DFT results

PdZn5 (P-62m), (10-10) surface, 16.3 Å film; hybrid DFT (HSE06) (remark: doubtful: it includes the strain energy of another functional's geometry); surface energy σ: 0.92 J m⁻²